DFT results

We ran DFT-PBEsol on Sc3Zr (P4/mmm) and found that its DOS within ~0.2 eV of E_F is 1.509 states/eV per atom, its average Fermi velocity is 2.286 10⁵ m/s, its polycrystalline shear modulus in the Voigt-Reuss-Hill approximation is 30.84 GPa, its polycrystalline Young's modulus (Hill) is 79.61 GPa, its elastic constant C11 is 116.0 GPa and its elastic constant C12 is 22.31 GPa.

When the (100) facet of PtAu (Cmmm, #65) (thickness t = 9.7 Å) is calculated with WC (remark: doubtful), the DOS within ~0.2 eV of E_F is 0.762 states/eV per atom.

We ran DFT-r2SCAN on BaSr2Zn (P4mm) and found that its DOS within ~0.2 eV of E_F is 1.040 states/eV per atom.

We ran GAM on the (100) surface of MgNiSn2 (Cmmm) (4.6 Å film) and found that its DOS within ~0.2 eV of E_F is 0.596 states/eV per atom.

When the (001) facet of Ti3Cu2Al4 (C2/m, #12) (thickness t = 6.8 Å) is calculated with DFT-PBEsol, the DOS within ~0.2 eV of E_F is 0.803 states/eV per atom.

We ran DFT-PBEsol on the (10-10) facet of PdNi2 (P-3m1, #164) (thickness t = 6.7 Å) and found that its DOS within ~0.2 eV of E_F is 1.749 states/eV per atom, its spin polarization near E_F is -68.01 % and its maximum atom-resolved spin moment is 0.839 μB.

We ran DFT-HSE06 on the (110) facet of Sr3Bi2O (Cmcm, #63) (thickness t = 7.5 Å) (remark: doubtful) and found that its DOS within ~0.2 eV of E_F is 0.203 states/eV per atom.

We ran WC on the (001) facet of PdAg2 (I4/mmm, #139) (thickness t = 5.9 Å) and found that its DOS within ~0.2 eV of E_F is 0.337 states/eV per atom.

We ran HISS on the (100) facet of TaAu5 (C2/m, #12) (thickness t = 6.0 Å) and found that its DOS within ~0.2 eV of E_F is 0.311 states/eV per atom.

When TiNbPdZn (P4mm, #99) is calculated with r2SCAN+D3(BJ), the DOS within ~0.2 eV of E_F is 0.754 states/eV per atom and the average Fermi velocity is 2.606 10⁵ m/s.

When Sc5RhAg4 (P4/mmm, #123) is calculated with DFT-HSE06 (remark: doubtful), the DOS within ~0.2 eV of E_F is 0.539 states/eV per atom.

When Hf2Zr2CN (Cmmm) is calculated with optB88-vdW, the DOS within ~0.2 eV of E_F is 0.575 states/eV per atom.